Computed values

gas-phase silylation Ni(Me-amd)2 + SiH4 → Ni(Me-amd)(SiH3) + HMe-amd, HMe-amd: N,N'-dimethylacetamidine, Me-amd: N,N'-dimethylacetamidinate by ωB97X-D3(BJ) → Ni-N distance (reacting bond in the first reactant) 1.92 Å, Ni-N Mayer bond order (reacting bond in the first reactant) 1.21, Hirshfeld charge on the Ni in the first reactant 0.18 e, H-Si distance (reacting bond in the second reactant) 1.48 Å, H-Si Mayer bond order (reacting bond in the second reactant) 0.96